Computed values

Task: estimate the GGA-PBEsol result for antiperovskite Ti3InC (Pm-3m) (on the lattice of Ti3AlC).
Answer: mean distance to the closest neighbouring atom 2.242 Å and ⟨d⟩ from the In site to its 12 NNs 2.928 Å

Q: What does GGA-PBEsol give for wurtzite ZnS (P63mc) (+1.5% biaxial strain in the (0001) plane, other dimensions held)?
A: The mean distance to the closest neighbouring atom is 2.339 Å, the shortest Zn–neighbor distance in the first coordination shell is 2.339 Å and the maximum distance from Zn to its first-shell neighbors is 2.344 Å.

Task: estimate the GGA-PBEsol result for Ga (Cmce) (shear strain of +3.6% between the [010] and [001] directions).
Answer: mean distance to the closest neighbouring atom 2.484 Å, shortest Ga–neighbor distance in the first coordination shell 2.471 Å and maximum distance from Ga to its first-shell neighbors 2.780 Å

Task: estimate the GGA-PBEsol result for delafossite CuAlO2 (R-3m) (uniaxial ε_[11-20] = +1.5%, ε⊥ = 0).
Answer: mean distance to the closest neighbouring atom 1.871 Å, shortest Al–neighbor distance in the first coordination shell 1.907 Å and maximum distance from Al to its first-shell neighbors 1.922 Å

Q: What does GGA-PBEsol give for Ca2PBr (R-3m) (cell parameters taken from Ca2PI)?
A: The mean distance to the closest neighbouring atom is 2.963 Å and the ⟨d⟩ from the Br site to its 6 NNs is 3.303 Å.

Task: estimate the GGA-PBEsol result for δ-TiH2 (-4.5% (001) biaxial strain, out-of-plane dimension fixed).
Answer: mean distance to the closest neighbouring atom 1.838 Å, shortest Ti–neighbor distance in the first coordination shell 1.838 Å and maximum distance from Ti to its first-shell neighbors 1.838 Å

Task: estimate the GGA-PBEsol result for ZrWN (P3m1) (cell parameters taken from ZrWC).
Answer: mean distance to the closest neighbouring atom 2.169 Å and ⟨d⟩ from the N site to its 6 NNs 2.190 Å

Task: estimate the r²SCAN result for WSiAs (P4/nmm) (on the lattice of NbSiAs).
Answer: mean distance to the closest neighbouring atom 2.591 Å and ⟨d⟩ from the W site to its 9 NNs 2.689 Å

Task: estimate the GGA-PBEsol result for AgNi (P-3m1) (cell parameters taken from RuNi).
Answer: mean distance to the closest neighbouring atom 2.413 Å and ⟨d⟩ from the Ag site to its 12 NNs 2.635 Å

Task: estimate the GGA-PBEsol result for zinc blende BeSe (uniaxial ε_[110] = +2.4%, ε⊥ = 0).
Answer: mean distance to the closest neighbouring atom 2.229 Å, shortest Se–neighbor distance in the first coordination shell 2.229 Å and maximum distance from Se to its first-shell neighbors 2.249 Å

Task: estimate the GGA-PBEsol result for Ag (+1.5% (001) biaxial strain, out-of-plane dimension fixed).
Answer: mean distance to the closest neighbouring atom 2.887 Å, shortest Ag–neighbor distance in the first coordination shell 2.887 Å and maximum distance from Ag to its first-shell neighbors 2.909 Å

Q: What does GGA-PBEsol give for tetragonal SiS2 (I-42d) (cell parameters taken from GeS2)?
A: The mean distance to the closest neighbouring atom is 2.153 Å and the ⟨d⟩ from the Si site to its 4 NNs is 2.153 Å.

Task: estimate the r²SCAN result for hexagonal YSi2 (cell parameters taken from YGa2).
Answer: mean distance to the closest neighbouring atom 2.665 Å and ⟨d⟩ from the Si site to its 3 NNs 2.409 Å

Task: estimate the GGA-PBEsol result for LuAl2 (Fd-3m) (cell parameters taken from LaAl2).
Answer: mean distance to the closest neighbouring atom 3.013 Å and ⟨d⟩ from the Lu site to its 16 NNs 3.378 Å

Q: What does GGA-PBEsol give for In2BAs3 (I-4m2) (cell parameters taken from Ga2BAs3)?
A: The mean distance to the closest neighbouring atom is 2.286 Å and the ⟨d⟩ from the In site to its 4 NNs is 2.465 Å.

Task: estimate the GGA-PBEsol result for InCu (P4/nmm) (cell parameters taken from TiCu).
Answer: mean distance to the closest neighbouring atom 2.493 Å and ⟨d⟩ from the In site to its 14 NNs 2.860 Å